Computed values

compound  space group  theory  remark  result
SrRuTeO$_6$  No. 149  DFT (r2SCAN)  doubtful  electron effective mass m* 2.66 m₀
V6TeSe  P-3  DFT (r2SCAN)  -  mass per unit volume 7.702 g/cm³; average nearest-neighbor distance 2.457 Å; a 6.786 Å; c 8.308 Å